First-principles data

We ran r²SCAN+rVV10 on Mg2Be6Te3Se5 in Pm and found that its maximum eigenvalue of the hole effective-mass tensor is 1.71 m_e, its vertical energy spacing from the valence band edge to the next band below is 0.07 eV, its closest approach in energy of the top valence band to the next lower band around the VBM is 0.04 eV and its energy separation between the VBM and the opposite-spin valence band edge is 0.00 eV. We ran r²SCAN+rVV10 on NaAgSc2O4 in P-3m1 (remark: or more) and found that its maximum eigenvalue of the hole effective-mass tensor is 50 m_e. We ran r²SCAN on MgHf7O6N6 in Pa-3 and found that its maximum eigenvalue of the hole effective-mass tensor is 1.98 m_e, its vertical energy spacing from the valence band edge to the next band below is 0.00 eV, its closest approach in energy of the top valence band to the next lower band around the VBM is 0.00 eV and its energy separation between the VBM and the opposite-spin valence band edge is 0.00 eV. We ran r²SCAN+rVV10 on Ga2S3 in Cmc21 (remark: or more) and found that its maximum eigenvalue of the hole effective-mass tensor is 50 m_e. When RbKBi(BO3)(CO3) in R-3m is calculated with r²SCAN+rVV10 (remark: or more), the maximum eigenvalue of the hole effective-mass tensor is 50 m_e.